According to r2SCAN, Ni_Ir (q = 0) (next to 4 Ir and 8 Ni) in Ir3Ni4 [I4/mmm, No. 139] (35-atom cell) has a density of states within about 0.4 eV of the Fermi energy of 1.206 states/eV per atom, a degree of spin polarisation around EF of -38.11 % and a largest atomic spin magnetic moment of 0.840 μB.